{"compound": "Ni₂TiO₅", "space_group": "#2", "method": "r²SCAN+U", "site magnetic moment (max.) [μB]": 1.65, "magnetisation μ0M [T]": 0.00, "energy of the lowest non-ferromagnetic order relative to the ferromagnetic state [meV per magnetic atom]": -6.4}
{"compound": "Mg₂FeAlMo₂O₈", "space_group": "#51", "method": "r²SCAN+U", "site magnetic moment (max.) [μB]": 3.77, "magnetisation μ0M [T]": 0.00, "energy of the lowest non-ferromagnetic order relative to the ferromagnetic state [meV per magnetic atom]": -180.6}